First-principles data

DFT (PBEsol) gives Zn2SeTe in R3m a computed smallest direct gap of 0.505 eV. Measurements on ZnSe0.5Te0.5 (alloy, F-43m) find a band gap of 2.12 eV.
WC predicts that La7Ni3 in P6_3mc, no. 186 (-1% (10-10) biaxial strain) has a density of states within about 0.4 eV of the Fermi level of 1.158 states/eV per atom.
DFT (PBE) predicts that Hf5TaC4 in P3m1, no. 156 has an energy of formation of -0.70 eV/atom.
DFT (PBEsol) predicts that KFeSSe in Cc (+2.4% biaxial strain in the (001) plane) (remark: not the ground state) has a volume of 25.0 Å³/atom.
DFT (PBE) predicts that TaSi in Cmmm, no. 65 has a lowest optical phonon at the zone centre (negative if imaginary) of -74.14 cm⁻¹.
DFT (PBEsol) predicts that HfGe2Si3N8 in Pm, no. 6 (under biaxial strain of +1.6% in the (100) plane, other dimensions fixed) has an energy relative to the unstrained cell of 7.449 meV/atom and a mean in-plane stress, positive in tension of 6.063 GPa.
DFT (LDA) gives Co2PCl in R3m, no. 160 (under 4 GPa) a volume of 14.1 Å³/atom.
DFT (PBEsol) gives Cd2As3I in C2/c (+4.5% biaxial strain in the (001) plane, other dimensions held) a mean distance to the nearest neighbour of 2.637 Å, a shortest distance from As to its first shell of neighbours of 2.448 Å and a longest distance from As to its first shell of neighbours of 2.757 Å.
GFN1-xTB (tight binding) predicts that WZ AlAs (-3% (10-10) biaxial strain) has a lowest optical phonon at the zone centre (negative if imaginary) of 16.49 cm⁻¹.
DFT (PBEsol) gives Ta3NbC4 in Cmmm, no. 65 a lowest optical phonon at the zone centre (negative if imaginary) of 88.10 cm⁻¹.
PBE+D3(BJ) predicts that Mo2SSe2Te in P3m1 (+1% biaxial strain in the (0001) plane) has a lowest optical phonon at the zone centre (negative if imaginary) of 31.09 cm⁻¹.
PET-OMat-S (machine-learned potential) gives Ga2NP in Pmn21 a lowest optical phonon at the zone centre (negative if imaginary) of 77.84 cm⁻¹.